{"formula": "titanium(IV) oxide", "sg": "P6_422", "measured": "TiO2 (rutile, P42/mnm): static permittivity 173 (single crystal, along the principal crystal axis)", "xc": "DFT (PBEsol)", "static dielectric constant": 8.1}
{"formula": "SrTiO3", "sg": "Pm-3m", "case": "at 20 GPa", "measured": "SrTiO3 (Pm-3m) at ambient pressure: static permittivity 300 (microwave)", "xc": "DFT (PBEsol)", "remark": "doubtful", "static dielectric constant": 102.1}
{"formula": "CdBaPF", "sg": "P4/nmm", "case": "+1.5% isotropic strain within the (001) plane", "xc": "DFT-LDA", "remark": "doubtful", "static dielectric constant": 18.4}
{"formula": "HgMg2S2Se", "sg": "P3m1", "xc": "DFT (PBEsol)", "remark": "doubtful", "static dielectric constant": 11.2}
{"formula": "ordered Mg0.5Zn0.5O", "sg": "P4/mmm", "xc": "DFT-LDA", "static dielectric constant": 15.4}
{"formula": "anatase hafnium(IV) oxide", "measured": "HfO2 (phase not stated): static permittivity 25 (298 K)", "xc": "DFT (PBE)", "static dielectric constant": 13.4}
{"formula": "beta-Si3N4", "sg": "P63/m", "case": "+3.6% uniaxial strain along [1-100], other dimensions held", "measured": "unstrained Si3N4 (β, P63/m): static permittivity 9.12 (at 10 GHz)", "xc": "DFT (PBE)", "static dielectric constant": 8.4}
{"formula": "Cs2FI", "sg": "R-3m", "case": "6 GPa", "xc": "DFT (PBE)", "static dielectric constant": 5.9}
{"formula": "ordered Ge0.5Si0.5O2", "sg": "Cmmm", "case": "+2% isotropic strain within the (001) plane", "xc": "DFT (PBEsol)", "static dielectric constant": 14.1}
{"formula": "aluminium orthophosphate", "sg": "I-4", "measured": "AlPO4 (phase not stated): static permittivity 3 (microwave dielectric ceramic)", "xc": "r2SCAN meta-GGA", "static dielectric constant": 3.7}
{"formula": "SnSiO4", "sg": "Pnc2", "xc": "DFT (PBE)", "static dielectric constant": 15.1}
{"formula": "Na2O", "sg": "Fm-3m", "measured": "static permittivity 15 (at 450 MHz)", "xc": "r2SCAN meta-GGA", "static dielectric constant": 6.5}
{"formula": "lead(II) metasilicate", "sg": "Pm-3m", "case": "-1.6% isotropic strain within the (111) plane", "xc": "DFT (PBE)", "remark": "doubtful", "static dielectric constant": 69.3}
{"formula": "ordered Mg0.5Cd0.5S", "sg": "P3m1", "case": "uniaxially strained by -0.5% along [1-100]", "xc": "DFT (PBE)", "static dielectric constant": 8.1}
{"formula": "ordered Cs0.5Rb0.5Cl", "sg": "P4/mmm", "case": "(001) in-plane biaxial strain of +2%, no out-of-plane cell relaxation", "xc": "DFT (PBE)", "static dielectric constant": 12.4}